Q: What does DFT (PBEsol) give for K₃Cl₂Br (P6̄m2) (ordering with P6̄m2 symmetry, 25% of pairs unlike) (remark: doubtful: it includes the strain energy of another functional's geometry)?
A: The relative energy taking the P6̄m2 atomic ordering with 38% unlike-species pairs as zero is -1.545 meV/atom.